Within r²SCAN+rVV10, amorphous Si43La24Nb19Al14 oxide (remark: a learned potential made the glass; this method failed its lab check; its conductivities tend to be low) is found to have a Allen-Feldman thermal conductivity (100 K) of 0.360 W/(m K), a Allen-Feldman thermal conductivity (150 K) of 0.484 W/(m K), a Allen-Feldman thermal conductivity (200 K) of 0.572 W/(m K), a Allen-Feldman thermal conductivity (250 K) of 0.635 W/(m K), a Allen-Feldman thermal conductivity (400 K) of 0.746 W/(m K) and a Allen-Feldman thermal conductivity (500 K) of 0.785 W/(m K).